First-principles data

MS2 gives the (110) CuZr2 surface (I4/mmm) (9.0 Å thick film) (remark: doubtful: it includes the strain energy of another functional's geometry) a surface energy of 2.0 J m⁻². GGA-PBE gives the V_N[0] defect (site 1 of 2) in β-Si3N4 (28 atoms per supercell) (remark: doubtful) a M_tot per cell of 0.438 Bohr magnetons and a largest on-site spin moment of 0.062 Bohr magnetons. GGA-PBEsol gives the (100) Hf5ZrN6 surface (C2/m) (14.5 Å thick film) a density of states within about 0.2 eV of the Fermi energy of 0.359 states/eV per atom. GGA-PBE gives the (11-20) Au3AgIn surface (P3m1) (4.6 Å thick film) a WF of 4.7 eV. GGA-PBEsol gives the (110) double perovskite Ba2YNbO6 surface (8.9 Å thick film) a mean nearest-neighbour (NN) spacing of 2.141 Å, a height difference between the highest and lowest nuclei in the film of 8.452 Å and a minimum distance between any two atoms of 1.838 Å. PBE+D3(BJ) gives ZrVS4 (P2/m) a magnetic moment of 0.2 μB/atom. LDA predicts that the V_S[0] defect (site 2 of 3) in Mo2S3Se (P3m1) (supercell size: 24 atoms, reference: pure elements) (remark: doubtful: it includes the strain energy of another functional's geometry) has an E_f of 3.6 eV. r²SCAN gives the (10-11) ilmenite CdTiO3 surface (R-3) (4.3 Å thick film) (remark: doubtful: it includes the strain energy of another functional's geometry) a surface energy of 1.1 J m⁻².